First-principles data

## Ga3B2P3Sb2 in R3m, under an applied pressure of 2 GPa
DFT (PBE) results
a-axis lattice constant: 3.775 angstrom
lattice constant c: 47.40 angstrom
density: 4.831 g cm⁻³
⟨dNN⟩: 2.252 angstrom
shortest Sb nearest-neighbour distance: 2.280 angstrom
longest Sb–X distance (X = first-shell neighbor): 2.638 angstrom

## WVO4 (tungsten vanadium oxide) in P2/m, [001] axis strained uniaxially by +1.5%
DFT (PBE) results
a-axis lattice constant: 4.718 angstrom
b-axis length: 2.849 angstrom
lattice constant c: 4.841 angstrom
density: 7.629 g cm⁻³
⟨dNN⟩: 1.972 angstrom
shortest V nearest-neighbour distance: 1.983 angstrom

## Zn6SeS2Te3 in P31m, -1.6% biaxial strain in the (0001) plane
DFT (PBEsol) results
a-axis lattice constant: 6.933 angstrom
lattice constant c: 6.753 angstrom
density: 5.425 g cm⁻³
⟨dNN⟩: 2.404 angstrom
shortest Zn nearest-neighbour distance: 2.309 angstrom
longest Zn–X distance (X = first-shell neighbor): 2.623 angstrom

## AlVO2Se2 in P-6m2
PBE+D3(BJ) results
a-axis lattice constant: 2.768 angstrom
lattice constant c: 13.18 angstrom
density: 5.088 g cm⁻³
⟨dNN⟩: 2.364 angstrom
shortest Al nearest-neighbour distance: 2.768 angstrom
longest Al–X distance (X = first-shell neighbor): 3.056 angstrom